Computed values

HISS gives a neutral missing Sc atom in Sc$_2$HfB$_6$ [P6/mmm] (27-atom host supercell) a near-Fermi-level density of states (DOS, window half-width ≈ 0.4 eV) of 0.163 states/eV per atom.

r2SCAN+rVV10 predicts that Mo$_3$ScCo$_8$ [P1] (near pair) (remark: doubtful) has a near-Fermi-level density of states (DOS, window half-width ≈ 0.4 eV) of 0.850 states/eV per atom, a spin polarisation near the Fermi level of -0.28 %, a net spin magnetic moment per cell of 9.749 μ_B and a maximum local spin moment of 1.471 μ_B.

r2SCAN+rVV10 predicts that substitutional Si on the Ge site (8-fold site) in Ca$_5$Ge$_3$O [Fmmm] (1-in-12 replacement) has a near-Fermi-level density of states (DOS, window half-width ≈ 0.4 eV) of 0.522 states/eV per atom.

BEEF-vdW gives Sc$_6$PtTe$_2$ [P31m] a near-Fermi-level density of states (DOS, window half-width ≈ 0.4 eV) of 1.109 states/eV per atom.

hybrid DFT (HSE06) predicts that a neutral Al-on-Ru antisite in Hf2RuAl3 [R-3m] (24-atom cell) has a near-Fermi-level density of states (DOS, window half-width ≈ 0.4 eV) of 0.480 states/eV per atom.

DFT (r2SCAN) gives substitutional Mn on the Sc site in MgSc$_2$Ir [Fm$\bar{3}$m] (1-in-16 replacement) a near-Fermi-level density of states (DOS, window half-width ≈ 0.4 eV) of 0.651 states/eV per atom, a spin polarisation near the Fermi level of 3.29 %, a net spin magnetic moment per cell of 4.176 μ_B and a maximum local spin moment of 4.127 μ_B.

HSE12 gives a neutral Ni vacancy in TiPdNi4 [F-43m] (24-atom cell) a near-Fermi-level density of states (DOS, window half-width ≈ 0.4 eV) of 0.289 states/eV per atom, a spin polarisation near the Fermi level of 20.34 %, a net spin magnetic moment per cell of 8.388 μ_B and a maximum local spin moment of 1.036 μ_B.

DFT (r2SCAN) predicts that Ti$_8$C$_4$N [R$\bar{3}$m] has a near-Fermi-level density of states (DOS, window half-width ≈ 0.4 eV) of 0.440 states/eV per atom.